How well do first-principles methods describe C36 NbCo2 (P63/mmc)?

### Lattice constant c
| source | value | notes |
|---|---|---|
| r²SCAN | 15.4 Å | calculated |
| PBEsol | 15.34 Å | calculated |
| experiment | 15.46 Å | C36 |

### Lattice constant a
| source | value | notes |
|---|---|---|
| r²SCAN | 4.718 Å | calculated |
| PBEsol | 4.701 Å | calculated |
| experiment | 4.74 Å | C36 |